DFT results

At the r2SCAN level, one impact of a neutral 25 eV Ar atom on α-cristobalite SiO2(101) with 4.9 single silanols per nm², after adding 2.5 HCl per nm² (incident along the normal, aimed at a point 0.1 Å from the highest Si atom, on a line that passes 1.16 Å from H 0.5 Å above the top and 0.81 Å from O 0.1 Å below the top, slab at 0 K) (remark: not checked against measurements; a longer run might end differently; one trajectory, not a mean) shows a reaction energy for initial slab + free projectile → relaxed slab + outgoing species at rest of 0.61 eV. At the RPBE on r2SCAN geometries level, one impact of a neutral 50 eV Ar atom on β-Si3N4(0001) with 6.0 NH2/nm² and 6.0 NH/nm² after substituting F for 4.0 NH2/nm² (normal incidence, impact line 1.43 Å from a F atom 0.2 Å below the top and 1.64 Å from a H atom 0.8 Å below the top, slab at 0 K) (remark: not checked against measurements; a longer run might end differently; one trajectory, not a mean) shows a post-impact energy change, relaxed slab holding the Ar plus departed species at rest, referenced to the pristine slab plus free projectile of 9.12 eV. According to PBEsol on r2SCAN geometries, one impact of a neutral 25 eV Ar atom on a-Al2O3 with F (reconstructed) (at normal incidence, aiming point 0.1 Å from the highest-lying atom (F), impact line 0.07 Å from F 1.3 Å higher than the top and 0.98 Å from Al at the top, slab temperature 0 K) (remark: not checked against measurements; one trajectory, not a mean; a learned potential made the glass) has a reaction energy for initial slab + free projectile → relaxed slab + outgoing species at rest of 1.41 eV. At the RPBE on r2SCAN geometries level, one impact of a neutral 25 eV Ar atom on Mo(110) covered by a half-monolayer O adlayer in threefold hollows, (2×1) periodicity (at normal incidence, aiming point 0.1 Å from the highest-lying atom (O), impact line 0.10 Å from O 1.1 Å higher than the top and 1.65 Å from Mo at the top, slab temperature 0 K) (remark: not checked against measurements; one trajectory, not a mean) shows a reaction energy for initial slab + free projectile → relaxed slab + outgoing species at rest of 0.38 eV.